Computed values

Si dangling bond (backed by two N and one O) with added S near the interface of SiO2 on Si3N4, 0.7 Å into the amorphous Si3N4 from interface 2 | TASK (remark: one site in one model; one charge is only metastable; a lower structure may be missing; the passivant also bonds to other atoms; a nearby site is lower; a lower state of another sort isn't counted; the same calculation in HSE06 missed its lab check) | +1/0 trap level above the valence band edge of amorphous Si₃N₄ -1.02 eV